First-principles data

| Crystal | Space group | Method | Result |
|---|---|---|---|
| Lu2NpSc2Pt5 | Cmcm | r2SCAN | density 13.52 g/cm³; cohesive energy 6.20 eV/atom |
| FeO3Sb | #54 | a learned potential | height above the crystal of the lowest other structure that a search finds, as a learned potential, and not DFT, relaxes both -23 meV per atom |